formula  symmetry  case  theory  remark  result
Ti2NbIn  Fm-3m  (110) surface, 9.2 Å film  r2SCAN+rVV10  -  work function 4.4 eV
YNi2In  P63/mmc  -  r2SCAN+rVV10  -  density of states within about 0.2 eV of the Fermi level 0.674 states/eV per atom
monoclinic AlIn3Se6  Cm  Sn substituting for In (SnIn) (4-fold site), sublattice concentration 1/12  rVV10  -  calculated gap between filled and empty levels 0.000 eV
Ir2RhCo3  P3m1  (11-20) surface, 6.6 Å film  HSE06  doubtful  work function 4.4 eV